Calculated properties

According to HSE06, CaCr(CO<sub>3</sub>)<sub>2</sub> [P-1, No. 2] has a calculated least direct gap of 3.77 eV.
According to r2SCAN+U, UNbO<sub>5</sub> [P222<sub>1</sub>, No. 17] has a calculated least direct gap of 1.81 eV and a calculated band gap with spin-orbit coupling of 1.64 eV.
At the HSE06 level, Cs<sub>5</sub>As<sub>2</sub>Br<sub>2</sub> [Cmce, No. 64] shows a calculated least direct gap of 0.72 eV.
According to HSE06, monoclinic Rb2Nd2US6 [C2/m] (remark: 4f levels left out) has a calculated least direct gap of 2.67 eV.
At the HSE06 level, C<sub>8</sub>H<sub>4</sub>CaO<sub>4</sub> [P2<sub>1</sub>/c, No. 14] shows a calculated least direct gap of 5.19 eV and a calculated band gap with spin-orbit coupling of 5.16 eV.
According to HSE06, La<sub>2</sub>MgMnSe<sub>5</sub> [Cmc2<sub>1</sub>, No. 36] has a calculated least direct gap of 1.89 eV.
According to HSE06, K<sub>2</sub>NaLuF<sub>6</sub> [Fm-3m, No. 225] has a calculated least direct gap of 8.39 eV, a calculated band gap with spin-orbit coupling of 8.14 eV and a calculated least direct gap with spin-orbit coupling of 8.14 eV.
At the HSE06 level, C<sub>16</sub>H<sub>17</sub>N<sub>3</sub>O<sub>2</sub> [P-1, No. 2] shows a calculated least direct gap of 4.91 eV and a calculated band gap with spin-orbit coupling of 4.89 eV.
According to HSE06, TiGeO4 [P21/c] has a calculated least direct gap of 3.22 eV and a calculated band gap with spin-orbit coupling of 3.22 eV.
At the HSE06 level, Rb<sub>3</sub>Ca<sub>2</sub>CuCl<sub>9</sub> [C2/m, No. 12] shows a calculated least direct gap of 2.72 eV.
At the HSE06 level, NbVO<sub>4</sub> [C2/c, No. 15] shows a calculated least direct gap of 2.23 eV.
At the r2SCAN level, rhombohedral CeAg2TeO6 [R-3] shows a calculated least direct gap of 1.36 eV and a calculated band gap with spin-orbit coupling of 1.21 eV.